Simulation summary

r2SCAN meta-GGA gives a Ga atom (neighbours O at 1.86, 1.88 and 1.88 Å; H at 1.57 Å; nearest metal Zn at 2.94 Å; 1.57 Å from the defect) at an O vacancy holding one H (charge -1; as H on metal; the missing O was bonded to 2 Ga and 2 Zn; nearest metals Ga at 1.8 Å, Zn at 2.5 Å, Ga at 2.9 Å, In at 3.3 Å and Zn at 3.5 Å) in amorphous InGaZnO4 of low density (5.24 g/cm³) (remark: not checked against measurements; a learned potential made the glass; it may ionize in a larger cell; metals trap two of the electrons, and in HSE06 such forms are almost never as stable as charge +1; includes a lasting rearrangement of the glass; without the cell's charged background, about 0.2 eV higher per unit of positive charge; with the core hole its sign may differ) an initial-state Ga 1s core-level binding energy shift relative to the Ga average in the defect-free film of -0.10 eV and a Ga 1s binding energy shift without final-state effects, relative to the same atom in the absence of the defect of -0.24 eV.